Simulation summary

With PBEsol+DMFT at 600 K with a fixed double counting, paramagnetic, we obtain for Zr₂Ru₅Si₃ (R3̄m) (double counting: fixed, bands: pbesol, kelvin: 600) a paramagnet's gap by DMFT of 0.0 eV, a lasting local moment by DMFT of 0.04 μB and an instantaneous local moment by DMFT of 1.435 μB.
With DFT (r2SCAN), we obtain for Ti4Ni4Ge7 (I4/mmm) a formation energy of -0.52 eV per atom.